crystal & symmetry & system & measured & theory & phonon thermal conductivity κph in the best heat-conducting direction at 300 K (Boltzmann transport, PBEsol functional) [W m-1 K-1] & directionally averaged isotopically pure lattice thermal conductivity κ_lat at 300 K from the Boltzmann transport equation with the PBEsol functional [W m-1 K-1] & proportion of heat-carrying phonon scattering caused by 4-phonon interactions at 300 K (Peierls-Boltzmann equation, DFT-PBEsol) [%] & thermal-conductivity-weighted median phonon mean free path Λ50 at 300 K (Boltzmann transport, PBEsol) [nm] & PBEsol lattice thermal conductivity κa at T = 300 K from the Peierls–Boltzmann equation [W m-1 K-1] & lattice thermal conductivity along the b axis at 300 K from the Boltzmann transport equation with PBEsol [W m-1 K-1] \\
\hline
Ag₂BeSiSe₄ & I4̄, No. 82 & temperature: 300 & - & PBEsol & 0.95 & 0.88 & 29.6 & 6.6 & 0.95 & 0.95 \\
Ba₂SnS₄ & P2₁/c, No. 14 & temperature: 300 & - & PBEsol & 0.62 & 0.55 & 12.6 & 9.7 & 0.48 & 0.54 \\
hexagonal La₂O₂S & P3̄m1, No. 164 & temperature: 300 & thermal conductivity 0.05 W/(cm K) (hexagonal, single crystal) & PBEsol & 12.22 & 11.08 & 3.7 & 74.3 & 12.22 & 12.22 \\
Cd5Se4S & I-4 & temperature: 300 & - & PBEsol & 7.57 & 7.45 & 42.5 & 278.5 & 7.57 & 7.57 \\